Calculated properties

Within r²SCAN, SrAu4S3 (space group P4/nmm) is found to have a net magnetization of 0.0 μB per atom. Within r²SCAN, ZrTi2C (space group P2/m) is found to have a net magnetization of 0.0 μB per atom. Mo3BN5 (space group Cm) was studied in r²SCAN (remark: the magnetic order is undecided), where its net magnetization equals 0.0 μB per atom. CoO (cobalt monoxide) (space group P63/mmc) was studied in r²SCAN+U, where its net magnetization equals 0.0 μB per atom. YCo3Ti2N4 (space group Amm2) was studied in r²SCAN (remark: the magnetic order is undecided), where its net magnetization equals 0.6 μB per atom. Within r²SCAN+rVV10, Mn3AlAs3 (space group P3m1) (remark: the magnetic order is undecided) is found to have a net magnetization of 0.0 μB per atom. Within r²SCAN, Sc2AlN3 (space group Cmc21) is found to have a net magnetization of 0.0 μB per atom. Within r²SCAN+rVV10, Ag2TaNbTe5 (space group Fmmm) (remark: the magnetic order is undecided) is found to have a net magnetization of 0.0 μB per atom. Within r²SCAN+U, NiV2Cl6 (space group C2/m) is found to have a net magnetization of 0.0 μB per atom. Within r²SCAN+U, LuCuO3 (space group P63cm) is found to have a net magnetization of 0.0 μB per atom. bridgmanite (magnesium metasilicate) was studied in r²SCAN, where its net magnetization equals 0.0 μB per atom. Within r²SCAN, BaMg4O5 (space group I-4) is found to have a net magnetization of 0.0 μB per atom. Within r²SCAN, VSi2 (vanadium disilicide) (space group Cmcm) is found to have a net magnetization of 0.0 μB per atom. Zn2InRuO6 (space group R3) was studied in r²SCAN, where its net magnetization equals 0.0 μB per atom. PdScTe3 (space group C2/m) was studied in r²SCAN+rVV10, where its net magnetization equals 0.0 μB per atom. Fe2PdS4 (space group Cmmm) was studied in r²SCAN+rVV10, where its net magnetization equals 0.1 μB per atom. Within r²SCAN, K4BN2Cl (space group P21/c) is found to have a net magnetization of 0.0 μB per atom. BaMgVF6 (space group P-31m) was studied in r²SCAN+U, where its net magnetization equals 0.0 μB per atom. Ti4Fe3Cu (space group Im-3m) was studied in r²SCAN, where its net magnetization equals 0.1 μB per atom. YCr (space group P4/nmm) was studied in r²SCAN, where its net magnetization equals 0.3 μB per atom. Within HSE06, BaCaRe2O6 (space group Pmc21) is found to have a net magnetization of 0.0 μB per atom. Al2GeO5 (space group Cmcm) was studied in HSE06, where its net magnetization equals 0.0 μB per atom. Within r²SCAN+U, SrLaCoSbO6 (space group R3) is found to have a net magnetization of 0.0 μB per atom. La2Nb6W3Te3O36 (space group P-3m1) was studied in r²SCAN, where its net magnetization equals 0.0 μB per atom.